First-principles data

According to rSCAN, In2V3Ti (Amm2) (remark: doubtful: it includes the strain energy of another functional's geometry) has an energy of mixing from V2In and Ti2In in the I4/mmm structure of 51.83 meV/atom.